First-principles data

layered hexagonal (held flat) GaN with Ca on 8.33% of the cation sites and Si on 8.33% of the cation sites, clamped to the wurtzite phase's (0001) plane at +2% biaxial strain, one quasi-random Ga40Ca4Si4N48 cell
functional: HSE06 on r²SCAN+rVV10 geometries
remark: not checked against measurements
valence-band edge referenced to that of the wurtzite film, with anion-site alignment: 0.34 eV
lowest unoccupied level with respect to that of the wurtzite film, using the anions for alignment: 0.28 eV